Compound  Symmetry  Case  Theory  Result
kesterite SnZnCu2S4  -  -  AMSET without the carriers' screening of phonons (r2SCAN's bands fitted to HSE06's, with spin-orbit coupling)  AMSET-calculated hole mobility μh at 600 K 24 cm2/V·s; AMSET power factor S²σ at optimal hole doping at 600 K 35.3 μW/(cm K²); Seebeck coefficient calculated with AMSET at 600 K and a hole concentration of 10¹⁹ cm⁻³ 491 uV/K; dimensionless figure of merit at 600 K, optimized over hole concentration, for an assumed phonon thermal conductivity 1.10; AMSET-calculated p-type mobility at 600 K along the axis with the second-highest mobility 23 cm2/V·s; intrinsic hole–polar-phonon scattering rate at 600 K 80.4 per ps
α-CsSb  P212121, no. 19  temperature: 600, carriers: holes, doping: 19  AMSET, without screening, in r2SCAN with spin-orbit coupling  AMSET-calculated hole mobility μh at 600 K 2 cm2/V·s; Seebeck coefficient calculated with AMSET at 600 K and a hole concentration of 10¹⁹ cm⁻³ 504 uV/K; AMSET power factor S²σ at optimal hole doping at 600 K 4.8 μW/(cm K²)